We ran r2SCAN with semicore states on the 24 In atoms in amorphous InGaZnO_x (In/Ga/Zn molar ratio 2/1/3) (non-defective cell, melt-quench realization 5) (remark: such values missed their lab check, which had only other elements; a learned potential made the glass) and found that its mean absolute ¹¹⁵In quadrupolar coupling constant C_Q over all sites is 206 MHz, its mean absolute value of C_Q (e²qQ/h) for ¹¹⁵In in the 10 InO5 polyhedra is 232 MHz and its mean absolute value of C_Q (e²qQ/h) for ¹¹⁵In in the 12 InO6 polyhedra is 175 MHz.
We ran r2SCAN+rVV10//rev-vdW-DF2 on CH₃-precovered (6.5 nm⁻²), Al-terminated RuAl(100) with adsorbed Al(CH₃)₂Cl (A = 1.07 nm²) (remark: a rough estimate, and no saddle) and found that its E_pen through the adlayer (relative to the gas phase) is 0.29 eV.
When the [Ti(C₃H₂O₄)₂(OH)₂]²⁻ dianion in the aqueous phase (octahedral, singlet, ligand bound by 4 carboxyl O; ligand, in any protonation state: malonate) is calculated with B3LYP-D4/C-PCM with 12 explicit outer waters, the average bond distance between Ti and the carboxyl O of the ligand is 2.017 Å, the mean titanium–oxygen distance for coordinated OH⁻ is 1.849 Å, the H-bond count with outer waters (solute as donor) is 2 and the hydrogen-bond number N_HB (donor: outer waters, acceptor: solute) is 9.
We ran HSE on Tc on Sn's site in rutile SnO2 [P42/mnm] (charge +1, spin 1, about C2h symmetry, nucleus: Sn with 6 O at 2.06 to 2.10 Å, 3.73 Å from the atom with the most spin, mean of 2 alike) (remark: the isotropic part lacks core polarization) and found that its isotropic ¹¹⁹Sn hyperfine coupling constant A_iso is -31.7 MHz and its anisotropic part (A∥ − a)/2 of the ¹¹⁹Sn hyperfine interaction is -1.79 MHz.